Simulation summary

- all-amorphous Al2O3-on-InGaZnO4 stack, In atom (bonded to 4 O at 2.06 to 2.12 Å; 2.5 Å from the defect's centre; 0.4 Å into the amorphous Al2O3 from the interface) at an O vacancy (charge +2; 2.0 Å into the amorphous Al2O3 from the interface) in a stack: PBEsol ΔSCF on HSE06 geometries (remark: atoms' shifts narrowly missed their lab check; one small model of the interface; includes a wider rearrangement of the stack; not converged with the cell's size) In 3d core-level shift relative to the same atom in the defect-free structure 0.53 eV, In 3d chemical shift due to initial-state effects, relative to the same atom in the defect-free system 0.56 eV
- low-density a-InGaZnO4 (ρ = 5.24 g/cm³), In atom (with a share of the trapped electrons; neighbours O at 2.04 and 2.19 Å; nearest metal In at 2.86 Å; 1.75 Å from the defect) at an O vacancy (charge 0; the missing O was bonded to 2 In and 2 Zn; nearest metals In at 1.8 Å, In at 2.2 Å, Zn at 2.5 Å and Zn at 2.6 Å): HSE06 ΔSCF on r2SCAN geometries (remark: not checked against measurements; a learned potential made the glass) XPS chemical shift ΔE_b of the In 3d level relative to its mean in the defect-free film 0.80 eV
- In0.5Al0.5As grown pseudomorphically on In0.5Ga0.5As(001), In atom (bonded to 4 As at 2.62 Å; 6.6 Å into the In0.5Al0.5As from the interface) in a stack: HSE06 ΔSCF (remark: atoms' shifts narrowly missed their lab check; one small model of the interface; the alloy is an ordered stand-in; includes this model's interface dipole) core-level shift (CLS) of In 3d from its mean binding energy at interior sites of the In0.5Ga0.5As 0.08 eV
- amorphous InGaZnO_x (In/Ga/Zn molar ratio 3/1/1), In atom (neighbours O at 2.14, 2.18, 2.24, 2.27 and 2.36 Å; H at 1.80 Å; nearest metal Ga at 3.04 Å; 1.8 Å from the defect) at an O vacancy holding one H (charge -1; as H on metal; the missing O was bonded to 3 In; nearest metals In at 1.8 Å, In at 1.9 Å, In at 2.1 Å, Ga at 3.5 Å and In at 3.7 Å): r2SCAN ΔSCF (remark: not checked against measurements; a learned potential made the glass; it may ionize in a larger cell; metals trap two of the electrons, and in HSE06 such forms are almost never as stable as charge +1; without the cell's charged background, about 0.2 eV higher per unit of positive charge) XPS chemical shift ΔE_b of the In 3d level relative to its mean in the defect-free film 0.00 eV
- amorphous In-Ga-Zn oxide (In:Ga:Zn = 1:1:2), In atom (with a share of the trapped electrons; neighbours O at 2.08, 2.26, 2.32 and 2.40 Å; nearest metal Zn at 2.64 Å; 3.47 Å from the defect) at interstitial H (charge -1; as a hydroxyl; nearest metals Zn at 2.3 Å, Zn at 2.4 Å, In at 2.5 Å, Ga at 2.6 Å and Ga at 2.8 Å): r2SCAN ΔSCF (remark: not checked against measurements; a learned potential made the glass; it may ionize in a larger cell; metals trap two of the electrons, and in HSE06 such forms are almost never as stable as charge +1; without the cell's charged background, about 0.2 eV higher per unit of positive charge) XPS chemical shift ΔE_b of the In 3d level relative to its mean in the defect-free film -0.85 eV
- bixbyite indium oxide [Ia-3], Al_In-H_i pair, charge +1, on the In site with 6 O at 2.18 Å, atom: In with 6 O at 2.10 to 2.62 Å, 3.4 Å from the defect: HSE06 ΔSCF on r2SCAN geometries (remark: such values missed their lab check, which had only other elements) In 3d XPS chemical shift vs. the equivalent site in the defect-free crystal 0.68 eV, In 3d core-level binding energy shift relative to the average over In sites in the perfect crystal 0.69 eV
- amorphous oxide of In and Zn in the atomic ratio 2:1, In atom (with a share of the trapped electrons; neighbours O at 2.08, 2.09, 2.24 and 2.29 Å; nearest metal Zn at 2.58 Å; 1.68 Å from the defect) at an O vacancy (charge 0; the missing O was bonded to 3 In and 1 Zn; nearest metals In at 1.7 Å, Zn at 1.8 Å, In at 2.2 Å, In at 3.0 Å and In at 3.3 Å): HSE06 ΔSCF on r2SCAN geometries (remark: not checked against measurements; a learned potential made the glass; it may ionize in a larger cell) XPS chemical shift ΔE_b of the In 3d level relative to its mean in the defect-free film -1.11 eV
- amorphous InGaZnO_x (In/Ga/Zn molar ratio 10/1/1), In atom (with a share of the trapped electrons; neighbours O at 2.15, 2.21, 2.24, 2.27 and 2.42 Å; nearest metal In at 3.20 Å; 1.81 Å from the defect) at an O vacancy (charge 0; the missing O was bonded to 3 In; nearest metals In at 1.8 Å, In at 1.8 Å, In at 3.0 Å, In at 3.2 Å and In at 3.5 Å): r2SCAN ΔSCF (remark: not checked against measurements; a learned potential made the glass) XPS chemical shift ΔE_b of the In 3d level relative to its mean in the defect-free film -0.24 eV
- all-amorphous HfO2-on-InGa3Zn2O8 stack, In atom (bonded to 5 O at 2.04 to 2.19 Å; 3.1 Å from the defect's centre; 3.4 Å into the amorphous InGa3Zn2O8 from the interface) at C on O's site with added H (charge +4; spin moment 1 μB; 1.0 Å into the amorphous InGa3Zn2O8 from the interface) in a stack: PBEsol ΔSCF on HSE06 geometries (remark: atoms' shifts narrowly missed their lab check; one small model of the interface; the mean of any spin-split line; includes a wider rearrangement of the stack; atoms move off their sites; a lower structure may be missing) In 3d core-level shift relative to the same atom in the defect-free structure 0.55 eV
- amorphous In-Ga-Zn oxide (In:Ga:Zn = 2:2:1), In atom (with a share of the trapped electrons; neighbours O at 2.15, 2.15, 2.28, 2.40 and 2.59 Å; nearest metal In at 2.90 Å; 2.73 Å from the defect) at interstitial H (charge -1; as a hydroxyl; nearest metals In at 2.6 Å, In at 2.6 Å, In at 2.7 Å, Ga at 2.8 Å and In at 2.8 Å): HSE06 ΔSCF on r2SCAN geometries (remark: not checked against measurements; a learned potential made the glass; it may ionize in a larger cell; metals trap two of the electrons, and in HSE06 such forms are almost never as stable as charge +1; without the cell's charged background, about 0.2 eV higher per unit of positive charge) XPS chemical shift ΔE_b of the In 3d level relative to its mean in the defect-free film -1.06 eV
- amorphous SiO2 on amorphous InGaZnO4, In atom (bonded to 5 O at 2.03 to 2.27 Å; 4.1 Å into the amorphous InGaZnO4 from the interface) in a stack: r2SCAN ΔSCF on HSE06 geometries (remark: atoms' shifts narrowly missed their lab check; one small model of the interface) In 3d CLS vs. mean BE inside a-InGaZnO4 0.13 eV
- Al2O3/In0.5Ga0.5As(001) stack (As-terminated substrate), In atom (bonded to 1 O at 2.25 Å and 3 As at 2.59 to 2.65 Å; bonded to the added O; 5.5 Å into the In0.5Ga0.5As from the interface) at O on As's site with added H (charge 0; 4.4 Å into the In0.5Ga0.5As from the interface) in a stack: HSE06 ΔSCF (remark: atoms' shifts narrowly missed their lab check; one small model of the interface; the alloy is an ordered stand-in) In 3d XPS peak shift towards higher binding energy from the mean peak position inside defect-free In0.5Ga0.5As 0.36 eV
- amorphous InGaZnO_x (In/Ga/Zn molar ratio 2/1/2), nearest metal to an H on metal at interstitial H (charge -1): LAK ΔSCF on r2SCAN geometries (remark: not checked against measurements; a learned potential made the glass; without the cell's charged background, about 0.2 eV higher per unit of positive charge; some sites aren't minima in HSE06; some sites include a lasting rearrangement of the glass; most sites probably have a lower form) avg. ΔBE(In 3d) (4 In sites, vs. mean In BE of the defect-free film) -0.13 eV, lowest shift in In 3d core-electron binding energy (ΔCEBE) among 4 indium sites, measured from the indium mean in the defect-free film -0.47 eV, highest In 3d core-level shift among 4 In sites, relative to the mean In 3d binding energy of the defect-free film 0.19 eV
- amorphous InGaZnO_x (In/Ga/Zn molar ratio 4/2/3), In atom (neighbours O at 2.08, 2.11, 2.14, 2.14 and 2.24 Å; nearest metal In at 3.19 Å), pristine, quenched model 3: LAK ΔSCF on r2SCAN geometries (remark: not checked against measurements; a learned potential made the glass) XPS chemical shift ΔE_b of the In 3d level relative to its mean in the defect-free film 0.00 eV
- all-amorphous HfO2-on-InGaZnO4 stack, In atom (bonded to 4 O at 2.01 to 2.18 Å; 2.4 Å from the defect's centre; 1.5 Å into the amorphous InGaZnO4 from the interface) at an O vacancy with added F (charge +1; 2.6 Å into the amorphous InGaZnO4 from the interface) in a stack: HSE06 ΔSCF (remark: atoms' shifts narrowly missed their lab check; one small model of the interface; includes a wider rearrangement of the stack) In 3d binding energy shift relative to the average inside the defect-free amorphous InGaZnO4 0.21 eV
- amorphous In-Ga oxide (In:Ga = 1:1), In atom (neighbours O at 2.00, 2.02, 2.10 and 2.14 Å; nearest metal In at 3.19 Å), defect-free, quenched sample 4: LAK ΔSCF on r2SCAN geometries (remark: not checked against measurements; a learned potential made the glass) XPS chemical shift ΔE_b of the In 3d level relative to its mean in the defect-free film -0.48 eV
- amorphous InGaZnO_x (In/Ga/Zn molar ratio 5/1/6), In atom (with a share of the trapped electrons; neighbours O at 2.16, 2.23 and 2.25 Å; nearest metal Zn at 2.83 Å; 2.78 Å from the defect) at interstitial H (charge -1; as a hydroxyl; nearest metals Zn at 2.4 Å, Ga at 2.5 Å, Zn at 2.6 Å, In at 2.8 Å and In at 3.0 Å): LAK ΔSCF on r2SCAN geometries (remark: not checked against measurements; a learned potential made the glass; it may ionize in a larger cell; metals trap two of the electrons, and in HSE06 such forms are almost never as stable as charge +1; without the cell's charged background, about 0.2 eV higher per unit of positive charge) XPS chemical shift ΔE_b of the In 3d level relative to its mean in the defect-free film -0.43 eV
- amorphous InGaZnO_x (In/Ga/Zn molar ratio 4/1/1), In atom (neighbours O at 2.00, 2.06, 2.14, 2.16 and 2.40 Å; nearest metal In at 3.04 Å; 2.34 Å from the defect) at an O vacancy (charge +2; the missing O was bonded to 1 In, 1 Ga and 2 Zn; nearest metals In at 2.3 Å, Zn at 2.4 Å, Zn at 2.5 Å, Ga at 3.1 Å and Zn at 3.2 Å): HSE06 ΔSCF on r2SCAN geometries (remark: not checked against measurements; a learned potential made the glass; includes a lasting rearrangement of the glass; without the cell's charged background, about 0.2 eV higher per unit of positive charge) XPS chemical shift ΔE_b of the In 3d level relative to its mean in the defect-free film 0.21 eV
- amorphous InGaZnO_x (In/Ga/Zn molar ratio 1/2/1), metal with a share of the trapped electrons at an O vacancy (charge 0): HSE06 ΔSCF on r2SCAN geometries (remark: not checked against measurements; a learned potential made the glass; some sites include a lasting rearrangement of the glass) highest In 3d core-level shift among 11 In sites, relative to the mean In 3d binding energy of the defect-free film 0.12 eV, dispersion (1 s.d.) of indium 3d core-level shifts among the 11 such sites occupied by indium 0.34 eV, average In 3d chemical shift for indium bonded to 4 O (7 sites, relative to the mean indium binding energy in the defect-free film) -0.42 eV, average In 3d chemical shift for indium bonded to 5 O (3 sites, relative to the mean indium binding energy in the defect-free film) -0.54 eV
- amorphous In-Ga-Zn oxide (In:Ga:Zn = 1:4:1), In atom (neighbours O at 2.01, 2.03, 2.12, 2.17 and 2.57 Å; nearest metal Ga at 3.05 Å; 2.51 Å from the defect) at an O vacancy (charge +2; the missing O was bonded to 2 In and 1 Ga; nearest metals Ga at 2.2 Å, In at 2.5 Å, In at 2.6 Å, Ga at 3.1 Å and In at 3.4 Å): LAK ΔSCF on r2SCAN geometries (remark: not checked against measurements; a learned potential made the glass; without the cell's charged background, about 0.2 eV higher per unit of positive charge) XPS chemical shift ΔE_b of the In 3d level relative to its mean in the defect-free film 0.24 eV
- amorphous InGaZnO_x (In/Ga/Zn molar ratio 3/1/2), In atom (neighbours O at 2.04, 2.09, 2.11, 2.17 and 2.23 Å; nearest metal Zn at 2.98 Å), pristine, quenched model 7: LAK ΔSCF on r2SCAN geometries (remark: not checked against measurements; a learned potential made the glass) XPS chemical shift ΔE_b of the In 3d level relative to its mean in the defect-free film 0.03 eV
- zinc-blende InP [F-43m], P on In's site, charge 0, atom: In with 4 P at 2.52 to 2.58 Å, 4.1 Å from the defect: PBEsol ΔSCF on r2SCAN geometries (remark: such values missed their lab check, which had only other elements; one k-point can split like atoms by about 0.3 eV) In 3d binding energy shift with respect to the pristine bulk -0.23 eV
- all-amorphous Al2O3-on-InGa3Zn2O8 stack, In atom (bonded to 5 O at 2.10 to 2.20 Å; 6.7 Å into the amorphous InGa3Zn2O8 from the interface) in a stack: r2SCAN ΔSCF on HSE06 geometries (remark: atoms' shifts narrowly missed their lab check; one small model of the interface) In 3d CLS vs. mean BE inside a-InGa3Zn2O8 0.07 eV
- amorphous InGaZnO_x (In/Ga/Zn molar ratio 1/3/6), In atom (with a share of the trapped electrons; neighbours O at 2.18, 2.25, 2.32 and 2.45 Å; nearest metal Zn at 2.91 Å; 2.85 Å from the defect) at an O vacancy holding one H (charge -1; as H on metal; the missing O was bonded to 1 In, 1 Ga and 2 Zn; nearest metals Ga at 1.9 Å, Zn at 2.0 Å, Zn at 2.3 Å, In at 2.9 Å and Zn at 3.5 Å): r2SCAN ΔSCF (remark: not checked against measurements; a learned potential made the glass; it may ionize in a larger cell; metals trap two of the electrons, and in HSE06 such forms are almost never as stable as charge +1; without the cell's charged background, about 0.2 eV higher per unit of positive charge) XPS chemical shift ΔE_b of the In 3d level relative to its mean in the defect-free film -0.99 eV
- amorphous InGaZnO_x (In/Ga/Zn molar ratio 2/1/1), In atom (with a share of the trapped electrons; neighbours O at 2.09, 2.26 and 2.32 Å; nearest metal Zn at 2.60 Å; 3.84 Å from the defect) at interstitial H (charge -1; as a hydroxyl; nearest metals Ga at 2.4 Å, Zn at 2.5 Å, In at 2.6 Å, Zn at 2.7 Å and Ga at 3.1 Å): HSE06 ΔSCF on r2SCAN geometries (remark: not checked against measurements; a learned potential made the glass; metals trap two of the electrons, and in HSE06 such forms are almost never as stable as charge +1; includes a lasting rearrangement of the glass; without the cell's charged background, about 0.2 eV higher per unit of positive charge) XPS chemical shift ΔE_b of the In 3d level relative to its mean in the defect-free film -0.03 eV
- amorphous oxide of In and Zn in the atomic ratio 1:3, metal with a share of the trapped electrons at interstitial H (charge -1; with two electrons trapped on metals): HSE06 ΔSCF on r2SCAN geometries (remark: not checked against measurements; a learned potential made the glass; without the cell's charged background, about 0.2 eV higher per unit of positive charge; most sites may ionize in a larger cell; some sites include a lasting rearrangement of the glass; most sites are probably less stable than at charge +1) avg. ΔBE(In 3d) (14 In sites, vs. mean In BE of the defect-free film) -0.56 eV, lowest shift in In 3d core-electron binding energy (ΔCEBE) among 14 indium sites, measured from the indium mean in the defect-free film -0.99 eV, highest In 3d core-level shift among 14 In sites, relative to the mean In 3d binding energy of the defect-free film -0.23 eV, average In 3d chemical shift for indium bonded to 3 O (4 sites, relative to the mean indium binding energy in the defect-free film) -0.70 eV, average In 3d chemical shift for indium bonded to 4 O (8 sites, relative to the mean indium binding energy in the defect-free film) -0.52 eV, avg. ΔBE(Zn 2p) (9 Zn sites, vs. mean Zn BE of the defect-free film) -0.43 eV
- amorphous Al2O3 on amorphous In3GaZn2O8, In atom (bonded to 5 O at 2.06 to 2.31 Å and 1 F at 2.27 Å; bonded to the added F; 6.6 Å into the amorphous In3GaZn2O8 from the interface) at an O vacancy with added 2 F (charge 0; 6.6 Å into the amorphous In3GaZn2O8 from the interface) in a stack: PBEsol ΔSCF on HSE06 geometries (remark: atoms' shifts narrowly missed their lab check; one small model of the interface; includes a wider rearrangement of the stack) In 3d binding energy shift relative to the average inside the defect-free amorphous In3GaZn2O8 0.05 eV, initial-state (IS) core-level shift ΔE_IS of In 3d, with the mean binding energy inside the defect-free amorphous In3GaZn2O8 taken as zero -0.01 eV, core-hole relaxation contribution to the In 3d chemical shift vs. the defect-free a-In3GaZn2O8 interior average 0.06 eV
- amorphous oxide of In and Ga in the atomic ratio 1:2, In atom (neighbours O at 2.10, 2.14, 2.15 and 2.29 Å; H at 1.85 Å; nearest metal Ga at 3.08 Å; 1.85 Å from the defect) at an O vacancy holding one H (charge +1; as H on metal; the missing O was bonded to 2 In and 2 Ga; nearest metals Ga at 1.8 Å, Ga at 2.2 Å, In at 2.3 Å, In at 2.7 Å and Ga at 3.5 Å): HSE06 ΔSCF on r2SCAN geometries (remark: not checked against measurements; a learned potential made the glass; includes a lasting rearrangement of the glass; without the cell's charged background, about 0.2 eV higher per unit of positive charge) XPS chemical shift ΔE_b of the In 3d level relative to its mean in the defect-free film 0.18 eV
- amorphous InGaZnO_x (In/Ga/Zn molar ratio 3/2/1), nearest metal to an H on metal at interstitial H (charge -1): LAK ΔSCF on r2SCAN geometries (remark: not checked against measurements; a learned potential made the glass; without the cell's charged background, about 0.2 eV higher per unit of positive charge; some sites aren't minima in HSE06; most sites probably have a lower form) avg. ΔBE(In 3d) (4 In sites, vs. mean In BE of the defect-free film) -0.29 eV, lowest shift in In 3d core-electron binding energy (ΔCEBE) among 4 indium sites, measured from the indium mean in the defect-free film -0.47 eV, highest In 3d core-level shift among 4 In sites, relative to the mean In 3d binding energy of the defect-free film 0.07 eV
- amorphous oxide of In and Zn in the atomic ratio 1:1, In atom (neighbours O at 2.07, 2.10, 2.13, 2.18 and 2.29 Å; nearest metal In at 3.13 Å; 2.34 Å from the defect) at an O vacancy (charge +2; the missing O was bonded to 4 In; nearest metals In at 1.8 Å, In at 2.3 Å, In at 2.7 Å, In at 2.7 Å and In at 3.4 Å): r2SCAN ΔSCF (remark: not checked against measurements; a learned potential made the glass; the structure isn't a minimum in HSE06; includes a lasting rearrangement of the glass; without the cell's charged background, about 0.2 eV higher per unit of positive charge) XPS chemical shift ΔE_b of the In 3d level relative to its mean in the defect-free film -0.01 eV
- amorphous HfO2 on amorphous InGaZn4O7, In atom (bonded to 6 O at 2.14 to 2.38 Å; 4.6 Å into the amorphous InGaZn4O7 from the interface) in a stack: PBEsol ΔSCF on HSE06 geometries (remark: atoms' shifts narrowly missed their lab check; one small model of the interface) In 3d CLS vs. mean BE inside a-InGaZn4O7 0.02 eV, In 3d XPS shift (initial-state part, referenced to the average peak position inside the amorphous InGaZn4O7 film) 0.04 eV, electronic relaxation contribution to the In 3d BE shift from the average over interior indium atoms of the amorphous InGaZn4O7 -0.02 eV
- amorphous InGaZnO_x (In/Ga/Zn molar ratio 1/1/4), In atom (neighbours O at 2.13, 2.15, 2.18, 2.22, 2.32 and 2.36 Å; nearest metal Ga at 2.89 Å), pristine, quenched model 4: HSE06 ΔSCF on r2SCAN geometries (remark: not checked against measurements; a learned potential made the glass) XPS chemical shift ΔE_b of the In 3d level relative to its mean in the defect-free film -0.02 eV